SiGe (F-43m) with Sn on 1.56% of the Si sites (3.7×10²⁰ cm⁻³), ordered alloy, periodic array of neutral dopants, at the undoped r2SCAN lattice, no spin-orbit coupling
functional: r²SCAN
remark: not checked against measurements
conduction electron group velocity as a fraction of the undoped band's at the filling level for one electron per dopant atom, corrected for folding by the dopant superlattice: 1
Bloch character of the unfolded conduction band at the filling level for one electron per dopant atom: 99 %
Sn character of the CB (at E_F for 1 e⁻ per dopant): 0.8 %
site-projected conduction-band weight (replaced atom, before doping, at the level reached with one electron per dopant): 0.7 %